Q: What does r²SCAN+rVV10 give for trichloroethane (Pnma, #62)?
A: The dNN(C–H) is 1.09 Å, the shortest C–C distance is 1.50 Å and the dNN(C–Cl) is 1.79 Å.

Task: estimate the r2SCAN result for CoGaGe (Pnma, #62).
Answer: C_abs/V of a small sphere in water (400–700 nm) 14 μm²/μm³ and C_abs/V of a small sphere in water (700–1350 nm) 6.3 μm²/μm³

Q: What does r2SCAN give for Ti6GeC3 (P21/m, #11)?
A: The mean atomic volume is 13.1 Å^3/atom.

Q: What does r2SCAN give for Ba2AgIn4Al3 (P-4m2, #115)?
A: The volumetric mass density is 5.75 g cm⁻³.

Q: What does r2SCAN give for SrZnIrO5 (C2/c) (remark: elastically unstable)?
A: The volumetric mass density is 6.76 g cm⁻³.

Task: estimate the r2SCAN result for IrAsSe (Pbca, #61).
Answer: Ir 5d electron count per atom (filled states) 7.9, centre of gravity of the occupied Ir 5d states with respect to the top of the valence band -2.72 eV, As 4s electron count per atom (filled states) 1.7, centre of gravity of the occupied As 4s states with respect to the top of the valence band -11.08 eV, As 4p electron count per atom (filled states) 3.3 and centre of gravity of the occupied As 4p states with respect to the top of the valence band -3.78 eV

Q: What does r²SCAN+rVV10 give for Bi5S7 (C2/m, #12) (remark: metallic, and in good metals electrons carry most of the heat)?
A: The B/G is 3.01, the longitudinal elastic wave velocity (vl) is 3.06 km s⁻¹, the transverse acoustic velocity is 1.47 km s⁻¹, the average elastic wave velocity vm is 1.65 km s⁻¹, the Debye temperature θD is 167 K and the κph,min is 0.38 W m⁻¹ K⁻¹.

Task: estimate the r²SCAN+U result for Sr4NbVO8 (Cmmm, #65).
Answer: mean atomic volume 14.1 Å^3/atom